Task: estimate the harmonic transition-state theory on rev-vdW-DF2 result for the reaction CH2CH* → CH2C* + H* on Si-terminated NbSi2(10-12) (remark: this method missed its lab check on barriers; the barrier may be far too high, as the path may not begin at the reactant's lowest pose).
Answer: log10 of the forward rate constant in s⁻¹ (200 °C) 6.4, log10 of the forward rate constant in s⁻¹ (300 °C) 7.6, log10 of the forward rate constant in s⁻¹ (400 °C) 8.4 and log10 of the backward rate constant in s⁻¹ (300 °C, per site at unit coverages) 5.7

Q: What does DFT (r2SCAN) give for a Zn atom (bonded to 4 O; 3.48 Å from the defect) at an O vacancy (charge 0; the missing O was bonded to 4 Zn; nearest metals Zn at 1.5 Å, Zn at 1.5 Å, Zn at 1.8 Å, Ga at 2.9 Å and Zn at 3.0 Å) in amorphous gallium-zinc oxide (1:2 Ga:Zn) (remark: such values missed their lab check; a learned potential made the glass)?
A: The quadrupole coupling C_Q of ⁶⁷Zn is 16.9 MHz and the field-gradient asymmetry η is 0.78.

Task: estimate the r2SCAN+rVV10//rev-vdW-DF2 result for Si₃H₈* on TaSi₂(10-12) (Si-terminated) with 9.2 Cl per nm² pre-adsorbed (1.53 nm² cell) (remark: may include a further rebuilding of the surface; the layer is metastable; a rough estimate, and no saddle; the path's top lies elsewhere).
Answer: energy to press the molecule through the layer, relative to the gas 1.55 eV

Q: What does r2SCAN-D4//ωB97X-D3(BJ) give for the gas-phase dissociative electron attachment e⁻ + ClO2F → ClO2 + F⁻ (remark: not checked against measurements)?
A: The thermochemical threshold energy at 0 K is -1.06 eV.

Task: estimate the LAK on r2SCAN geometries result for an O atom (bonded to 4 In; 2.81 Å from the defect) at interstitial H (charge -1; as H on metal; nearest metals In at 1.8 Å, Ga at 2.0 Å, Ga at 2.6 Å, Zn at 2.8 Å and In at 3.4 Å) in amorphous multicomponent oxide with In, Ga and Zn cations in a mole ratio of 5:1:3 (remark: such values missed their lab check; a learned potential made the glass; usually not the lowest form at this charge).
Answer: quadrupole coupling C_Q of ¹⁷O -2.33 MHz

Q: What does DFT (r2SCAN) give for CaF₂ in Fm-3m, cubic (fluorite-type structure, in tension along [100], other stresses relaxed)?
A: The transverse strain (along [010], at 1% tensile strain) is -0.2 %, the transverse strain (along [010], at 2.5% tensile strain) is -0.5 %, the transverse strain (along [010], at 5% tensile strain) is -1.0 %, the transverse strain (along [010], at 7.5% tensile strain) is -1.4 % and the transverse strain (along [010], at 10% tensile strain) is -1.8 %.

Q: What does DFT (r2SCAN) give for an In atom (neighbours O at 2.05, 2.11, 2.15, 2.17 and 2.20 Å; nearest metal Zn at 3.01 Å; 2.26 Å from the defect) at an O vacancy (charge +2; the missing O was bonded to 2 In, 1 Ga and 1 Zn; nearest metals In at 2.3 Å, In at 2.3 Å, Zn at 2.5 Å, Ga at 2.9 Å and Ga at 3.2 Å) in amorphous InGaZnO4 (remark: such values missed their lab check, which had only other elements; a learned potential made the glass)?
A: The quadrupole coupling C_Q of ¹¹⁵In is 323 MHz and the field-gradient asymmetry η is 0.60.

Q: What does HSE06-D3(BJ)//r2SCAN+rVV10 give for the ligand transfer O* + Hacnac → O-H* + acnac* (acnac = 4-iminopent-2-en-2-olate), which hands acnac to a top Hf atom (originally bonded to 5 O) on clean amorphous HfO₂ surface (1.19 nm² cell) (remark: not checked against measurements; one patch of a glass that a learned potential made)?
A: The adsorption energy before reaction (negative if bound) is -2.53 eV, the reaction energy (from the separated reactants to the product) is -2.21 eV and the reaction energy (from the separated reactants to the product, in the surface's lowest form found) is -3.12 eV.